| compound | space group | system | theory | ε⊥ (normal to the (001) plane) [%] |
|---|---|---|---|---|
| chalcopyrite copper indium selenide | I-42d | +3% equibiaxial strain in (001) | DFT-PBEsol | -4.050 |